Simulation summary

Mn_Al substitutional defect at the coincidence-site interface of NiAl(110) and cubic (3C) SiC(111) with Si termination, Γ = 1/1.16 atoms/nm², 10:14 interface supercell, twisted by 10.9°, SiC lattice strained 1.4% and -0.6%
functional: r²SCAN
remark: not checked against measurements; an idealized interface, with no sites tried inside the SiC; may not be fully relaxed; includes a transfer of charge that parted faces wouldn't have
free-surface segregation energy from a substitutional site in bulk NiAl (negative if bound) (solute on the SiC fracture surface): 1.70 eV